Computed values

1. Sc$_{4}$GeS$_{3}$, film, in (100) orientation,, about 8 Å thick, with In for the outermost Sc: HSE density of states within about 0.2 eV of the Fermi level 0.186 states/eV per atom
2. ScCrAs$_{2}$(11$\bar{2}$0) surface (space group R$\bar{3}$m), 7.5 Å film: r²SCAN net magnetic moment 0.81 μB per atom
3. In2Ga4AsSb5 (space group P3m1), Sn substituting for Sb (site 3 of 5), 1 in 15: r²SCAN (remark: doubtful: the moment doesn't fit the electron count, so bands are partly filled on this k-mesh) net spin moment of the cell 0.556 μB, largest spin moment on one atom 0.065 μB
4. KH$_{3}$O$_{2}$ (space group P2$_{1}$/c), substitutional cesium impurity at the potassium site, 1 in 8: r²SCAN substitution energy 0.28 eV
5. Sc$_{4}$N$_{2}$O$_{3}$ (space group C2/m): MACE-MPA-0+D3(BJ) (machine-learned potential) volume 12.2 Å³ per atom
6. Na2PtTe2 (space group Cmc21), As substituting for Te (5-fold site), 1 in 12: GGA-PBEsol (remark: doubtful: the moment doesn't fit the electron count, so bands are partly filled on this k-mesh) net spin moment of the cell 0.778 μB, largest spin moment on one atom 0.178 μB
7. ordered HfSSe$_{0.25}$Te$_{0.75}$ (space group P3m1): rev-vdW-DF2 density of states within about 0.4 eV of the Fermi level 0.257 states/eV per atom
8. BaCuBiTe$_{3}$ (space group P$\bar{1}$), substitutional lead impurity at the bismuth site, 1 in 6: r²SCAN lattice constant a 4.427 Å, lattice constant b 9.727 Å, lattice constant c 9.828 Å, mean distance from the doped site to its 6 nearest neighbours 3.218 Å, change in volume per atom 0.696 %
9. CdZn$_{2}$O$_{3}$(100) surface (space group I$\bar{4}$m2), 6.6 Å film: GGA-PBEsol electron affinity 4.98 eV
10. MnPd$_{8}$(100) surface (space group I4/mmm), 8.2 Å film: r²SCAN calculated band gap 0.00 eV
11. Mg$_{4}$CdZnO$_{6}$ (space group C2/m), neutral antisite cadmium on the zinc sublattice, 48-atom cell: GW (G₀W₀@r²SCAN) calculated widest gap near the Fermi level 4.548 eV, calculated gap between filled and empty levels 4.548 eV
12. Sc2In3AlN6 (space group P31m), P substituting for N (next to 3 In and 1 Sc), 1 in 18: GGA-PBEsol substitution energy 1.55 eV
13. SrNi2Ga2, (101) film, about 12 Å thick (on the ordered crystal's own axes), with In for the outermost Ga: HISS+SOC work function 3.97 eV
14. Pd$_{4}$CuIn$_{3}$ (space group P4/mmm), substitutional platinum impurity at the palladium site (8-fold site), 1 in 16: TM (remark: doubtful: it includes the strain energy of another functional's geometry) substitution energy 0.21 eV
15. SrTcO$_{3}$ (space group Imma), neutral oxygen vacancy (6-fold site), 30-atom cell, from the pure elements: GGA-PBEsol formation energy 4.20 eV
16. CdHg2S3 (space group I-4m2), neutral Hg vacancy, 30-atom cell: DFT-LDA (remark: doubtful) net spin moment of the cell 0.403 μB, largest spin moment on one atom 0.037 μB
17. Ga$_{6}$AlP$_{3}$As$_{4}$ (space group Cm), substitutional lead impurity at the gallium site (site 3 of 6), 1 in 18: HSE calculated widest gap near the Fermi level 1.132 eV, calculated gap between filled and empty levels 0.000 eV
18. Sc$_{3}$TeSe(010) surface (space group P2$_{1}$/m), 5.8 Å film: r²SCAN mean distance to the nearest neighbour 2.785 Å, distance between the film's outermost nuclei 4.103 Å, shortest distance between two atoms 2.700 Å
19. Rh$_{2}$Ni$_{5}$Al$_{7}$ (space group P2/m), neutral antisite rhodium on the aluminum sublattice (site 4 of 4), 28-atom cell, from the pure elements: GGA-PBEsol formation energy 2.10 eV
20. alpha-cobalt metal (space group P6$_{3}$/mmc), arsenic substitutional, 1 in 36: r²SCAN lattice constant a 2.478 Å, lattice constant c 4.028 Å, mean distance from the doped site to its 12 nearest neighbours 2.517 Å, change in volume per atom 1.190 %
21. Ti$_{2}$Co$_{3}$Ga(10$\bar{1}$0) surface (space group P$\bar{3}$m1), 10.6 Å film: MS-PBEl density of states within about 0.2 eV of the Fermi level 0.464 states/eV per atom, spin polarisation near the Fermi level 42.80 %, largest spin moment on one atom 1.487 μB
22. Mo2SeTe3 (space group P2/m), sheet, 1 layer: HSE12 (remark: doubtful) ionization potential 5.26 eV
23. Ir$_{2}$Si(110) surface (space group Fm$\bar{3}$m), 11.9 Å film: HSEsol work function 5.20 eV
24. Ta6Nb (space group C2/m), (100) surface, 10.3 Å film: GGA-PBEsol density of states within about 0.2 eV of the Fermi level 1.273 states/eV per atom
25. La2FeCoGe4 (space group Pm): r²SCAN net magnetic moment 0.22 μB per atom
26. rubidium ozonide(001) surface (space group P2$_{1}$/c), 3.7 Å film: GGA-PBEsol mean distance to the nearest neighbour 1.720 Å, distance between the film's outermost nuclei 2.145 Å, shortest distance between two atoms 1.349 Å
27. HfSe$_{5}$ (space group Cmcm), two-dimensional (2D) nanosheet, 1 layer: SCAN work function 5.09 eV
28. MgZn$_{2}$Se$_{2}$Te (space group P3m1), neutral zinc vacancy (site 2 of 4), 48-atom cell: WC calculated widest gap near the Fermi level 0.880 eV, calculated gap between filled and empty levels 0.000 eV
29. wolframite-type magnesium molybdate: BLYP (remark: doubtful: it includes the strain energy of another functional's geometry) formation energy -2.46 eV per atom [measured: MgMoO4 (C2/m): formation enthalpy -2.384 eV/atom (298 K)]
30. VRu$_{3}$Te$_{6}$ (space group R$\bar{3}$): HSE (remark: doubtful: the cell and its end members may not have kept one structure) energy of mixing from Ru2Te3 and V2Te3 in the R-3 structure 23.02 meV/atom
31. Ni2AuIn (space group I-4m2), (100) surface, 5.7 Å film: r²SCAN work function 4.57 eV
32. CuAlSTe (space group Cc): GAM calculated band gap 1.45 eV